First-principles data

clean tungsten (110) surface, reaction WCl5 → WCl4* + Cl* at a full inhibitor layer of (dimethylamino)trimethylsilane (bound by SiMe3(NMe2) → SiC5H14N* + ½ H2; 2.0 per nm²), 1.48 nm² of surface per supercell
functional: optB88-vdW//r2SCAN+rVV10
remark: not checked against measurements; other bonds change too; the inhibitors move aside, over an unknown barrier
energy change of reaction from isolated reactants to adsorbed products: -4.63 eV